DFT results

Compound, Space group, Case, Theory, Remark, Result
bare GaAs(110), -, "surface Ga atom (bonded to 3 As, and to N of the adsorbate; 0.2 Å below the adsorbate-free surface's top heavy atom) beside intact adsorbed SiMe3(NHSiMe3), coverage 0.74 per nm²", r2SCAN on r2SCAN+rVV10 geometries, -, "Bader charge on Ga in the ground state 0.82 e; Bader charge on core-ionised Ga, counting the hole's positive charge 0.77 e"
Ga interstitial in a-Zn₂SiO₄, -, "net charge +3, mean of per-cell minimum-energy sites", r2SCAN, a learned potential made the glass, atoms-in-molecules (AIM) charge on Ga 1.99 e; total magnetic moment 0.0 μB
clean β-Ga₂O₃(010) surface, -, "surface Ga atom (bonded to 3 O, and to Cl of the adsorbate; 0.1 Å below the adsorbate-free surface's top heavy atom; one of 4 alike) beside reacted SiCl4 (split into Cl2Si (on O) and 2 × Cl (on Ga)), adsorbed at a surface density of 0.73 × 10¹⁴ per cm²", r2SCAN on r2SCAN+rVV10 geometries, "the surface is metastable, as it has a lower form; other products may be lower", "Bader charge on Ga in the ground state 1.83 e; Bader charge on core-ionised Ga, counting the hole's positive charge 2.19 e; initial-state ΔBE(Ga 2p3/2) range across like atoms (max − min) 0.84 eV"
one Ga atom on free-standing monolayer 1H-MoSe2 with O in place of one Se of the upper face, -, where it lands from below, r2SCAN+rVV10, -, atoms-in-molecules (AIM) charge on Ga 0.59 e; Hirshfeld spin moment of Ga 0.01 μB; total magnetic moment 1 μB; minimum Ga–Se distance 2.73 Å
Ga interstitial in a-Al₃O₃N, -, "net charge +1, mean of per-cell minimum-energy sites", r2SCAN, a learned potential made the glass, atoms-in-molecules (AIM) charge on Ga 0.65 e; total magnetic moment 0.0 μB
Ga interstitial in a-W₃₉Si₂₃N₃₈, -, "relaxed from the largest voids, site-averaged", r2SCAN, a learned potential made the glass, Bader charge of Ga at its equilibrium site 0.77 e; Ga Bader volume at the local minimum 13.6 Å^3; local moment on the Ga atom at its resting site 0 μB; nearest-neighbour distance from Ga at its equilibrium position 1.98 Å
wurtzite GaN, P6₃mc, "Ag_Ga defect, charge -2, atom: Ga with 4 N at 1.86 to 1.97 Å, 3.2 Å from the defect", r2SCAN, -, ground-state Bader charge of Ga 1.62 e; change in Ga Bader charge relative to the perfect crystal 0.01 e
HfZrO₄, Pc, "La_Hf–Ga_Hf center, polar orthorhombic phase, Hf and Zr in alternate (001) planes, charge -2, atom: Ga with 5 O at 1.91 to 2.29 Å, part of the defect", r2SCAN, -, ground-state Bader charge of Ga 1.96 e
clean β-Si₃N₄(101̄0) surface, -, "Ga atom (in CH3Ga; bonded to C, and to 2 N of the surface) of reacted GaMe3 (split into CH3Ga (on N) and 2 × CH3 (on Si)), adsorbed at a surface density of 0.76 × 10¹⁴ per cm²", r2SCAN on r2SCAN+rVV10 geometries, other products may be lower, "Bader charge on Ga in the ground state 1.49 e; Bader charge on core-ionised Ga, counting the hole's positive charge 1.77 e; adsorbate's uptake of Bader electrons in response to core ionisation (overstates the charge transfer) 0.45"
bare 4H-polytype SiC(112̄0), -, "Ga atom (in C2H6Ga; bonded to 2 C, and to C of the surface) of reacted GaMe3 (split into C2H6Ga (on C) and CH3 (on Si)), adsorbed at a surface density of 0.93 × 10¹⁴ per cm²", r2SCAN on r2SCAN+rVV10 geometries, other products may be lower, "Bader charge on Ga in the ground state 1.21 e; Bader charge on core-ionised Ga, counting the hole's positive charge 1.37 e; adsorbate's uptake of Bader electrons in response to core ionisation (overstates the charge transfer) 0.47"
non-crystalline InGaZnO₄ carrying 6.9 OH per nm² of surface, -, "surface Ga atom (bonded to 3 O, and to N of the adsorbate; 1.4 Å below the adsorbate-free surface's top heavy atom) beside the adsorbed product of the step O-H* + O-Hf(NEtMe)3* → (O)2Hf(NEtMe)2* + HNEtMe (earlier: Hf(NEtMe)4 binds at O-H and loses NEtMe as HNEtMe), adsorbed at a surface density of 0.86 × 10¹⁴ per cm²", r2SCAN on r2SCAN+rVV10 geometries, "one small patch, and a learned potential made the glass; the surface is metastable, as it has a lower form; the product may have lower forms", "Bader charge on Ga in the ground state 1.75 e; Bader charge on core-ionised Ga, counting the hole's positive charge 2.08 e"
isolated Ga atom on free-standing monolayer 1H-MoS₂ with one ring bounded by three vacant S columns, -, "adsorbed state, relaxed", r2SCAN+rVV10, -, atoms-in-molecules (AIM) charge on Ga 0.14 e; Hirshfeld spin moment of Ga 0.47 μB; total magnetic moment 1 μB; minimum Ga–Mo distance 2.62 Å